- SnZn3K2As4 (space group Cm, monoclinic): r2SCAN+rVV10 states at the Fermi level 0.012 per eV per atom
- CaScAl2 (space group P4/mmm): r2SCAN meta-GGA states at the Fermi level 0.48 per eV per atom